Fe$_{2}$CoCu [P2/m] (+3.6% biaxial strain in the (001) plane) was studied in DFT-PBE, where its density of states within about 0.2 eV of the Fermi energy equals 0.960 states/eV per atom, its average electron speed at the Fermi level equals 2.726 10⁵ m/s, its near-E$_{F}$ spin polarization equals -62.85 %, its largest on-site spin moment equals 2.637 μ_B, its E$_{strain}$ equals 27.59 meV atom⁻¹ and its direction-averaged in-plane stress σ$_{ip}$ (positive for tension) equals 9.628 GPa. Ti$_{2}$AgAl [P4/mmm] was studied in DFT (LDA), where its density of states within about 0.2 eV of the Fermi energy equals 1.113 states/eV per atom and its average electron speed at the Fermi level equals 2.720 10⁵ m/s. Within DFT (LDA), MnFePtNi [Cmmm] is found to have a density of states within about 0.2 eV of the Fermi energy of 1.508 states/eV per atom, a near-E$_{F}$ spin polarization of 10.49 % and a largest on-site spin moment of 2.688 μ_B. LaNi$_{3}$B$_{2}$ [P6/mmm] (on the lattice of LaRh3B2) was studied in DFT-r2SCAN, where its density of states within about 0.2 eV of the Fermi energy equals 0.736 states/eV per atom, its near-E$_{F}$ spin polarization equals -1.17 % and its largest on-site spin moment equals 0.107 μ_B. Within DFT-PBE, a two-dimensional crystal of TaMoSe$_{4}$ (-2.4% biaxial strain in its plane) is found to have a density of states within about 0.2 eV of the Fermi energy of 0.641 states/eV per atom. Within DFT (LDA), FePdCo$_{2}$ [I4/mmm] is found to have a density of states within about 0.2 eV of the Fermi energy of 1.011 states/eV per atom, an average electron speed at the Fermi level of 3.122 10⁵ m/s, a near-E$_{F}$ spin polarization of -64.39 % and a largest on-site spin moment of 2.613 μ_B. Within DFT (LDA), Ge$_{2}$InGaSe$_{5}$ [P3m1] (remark: doubtful) is found to have a density of states within about 0.2 eV of the Fermi energy of 0.139 states/eV per atom. Within DFT-PBEsol, BaNiHfO$_{4}$ [I4mm] (remark: doubtful) is found to have a density of states within about 0.2 eV of the Fermi energy of 0.224 states/eV per atom.